r2SCAN+rVV10 gives monoclinic C$_{4}$H$_{9}$B$_{5}$La$_{2}$O$_{15}$ in Cc a m$_{h}$ at 19° to the (001) plane normal of 10 mₑ, a hole effective mass m$_{h}$* at 19° from [100] of 17 mₑ and a m$_{h}$* along b of 26 mₑ.
r2SCAN+rVV10 gives C12H11IN2S in Cc a hole effective mass along [101] of 1.1 mₑ.
r2SCAN+U+rVV10 gives orthorhombic NaAgMnBr$_{4}$ in Imma a m$_{h}$* along b of 1.4 mₑ, a hole effective mass along the c axis of 6.2 mₑ and a hole effective mass along the a axis of 9.9 mₑ.
r2SCAN+rVV10 predicts that C14H16CdN2O6 in P21/c has a hole mass 3° off the bc-plane normal of 2.3 mₑ, a m$_{h}$* along b of 6.1 mₑ and a m* of holes at 3° from the c-axis of 9.9 mₑ.
r2SCAN+rVV10 gives orthorhombic Tl$_{5}$Nb$_{2}$S$_{4}$Br$_{9}$ in Immm a hole effective mass along the a axis of 0.95 mₑ, a hole effective mass along the c axis of 15 mₑ and a m$_{h}$* along b of 38 mₑ.
r2SCAN gives Er5Ru2O12 in C2/m a m$_{h}$* along b of 4.8 mₑ and a m* of holes at 2° from the c-axis of 17 mₑ.
r2SCAN+rVV10 gives monoclinic PtTeSe$_{4}$ in C2/m a m$_{h}$* along b of 0.27 mₑ, a hole effective mass m$_{h}$* at 5° from [100] of 0.62 mₑ and a m$_{h}$ at 5° to the (001) plane normal of 2.0 mₑ.
r2SCAN gives LiCdScF6 in P-31c an in-plane (ab) hole effective mass of 3.8 mₑ and a hole effective mass along the c axis of 2.6 mₑ.
r2SCAN+rVV10 predicts that triclinic C$_{7}$H$_{7}$N$_{3}$OS in P$\bar{1}$ has an effective mass of holes at 10° to the b-axis of 2.0 mₑ and a hole effective mass m$_{h}$* at 6° from [100] of 8.8 mₑ.
r2SCAN+rVV10 gives monoclinic Na$_{3}$LaPu$_{2}$Te$_{6}$ in C2/m a hole effective mass m$_{h}$* at 3° from [100] of 0.25 mₑ, a m$_{h}$* along b of 0.67 mₑ and a m$_{h}$ at 3° to the (001) plane normal of 2.0 mₑ.
r2SCAN predicts that tetragonal Li$_{2}$PbCl$_{4}$ in I$\bar{4}$2d has an in-plane (ab) hole effective mass of 1.5 mₑ and a hole effective mass along the c axis of 11 mₑ.
r2SCAN gives tetragonal NaCdInF$_{6}$ in P4$_{2}$nm an in-plane (ab) hole effective mass of 2.2 mₑ and a hole effective mass along the c axis of 40 mₑ.